Simulation summary

(010)-oriented orthorhombic ordered Ta0.5Nb0.5B surface (Amm2, no. 38), t_film = 8.2 Å by PBEsol => work function 4.18 eV